First-principles data

At the DFT (r2SCAN) level, Y2Pt5Cu2Zn (space group P4/mbm) shows a ⟨V_Bader⟩(Y) of 13.6 Å3, a ⟨V_Bader⟩(Pt) of 20.7 Å3, a ⟨V_Bader⟩(Cu) of 11.1 Å3 and a ⟨V_Bader⟩(Zn) of 12.5 Å3.